DFT results

According to HSE06, Cu4 La1 Mg2 Sm1 [#187] (1 + 1 superlattice) has a total magnetic moment per atom of 0.79 μB/atom.
At the PET-OMat-S (machine-learned potential) level, Co2 Ir3 Pt1 [#156] shows a cell volume per atom of 13.7 Å³ per atom.
According to WC, Ag1 Cu1 Fe2 Pd4 [#123] (1 + 1 superlattice) (remark: doubtful: it includes the strain energy of another functional's geometry) has a ΔHf of -0.07 eV/atom.
At the PBEsol level, Ag1 Hf1 [#129] shows a cell volume per atom of 18.7 Å³ per atom.